compound; symmetry; method; atomic volume [Å³/atom]
WMoTa3C5; Imm2, no. 44; PET-MAD-S 1.6 (machine-learned potential); 10.8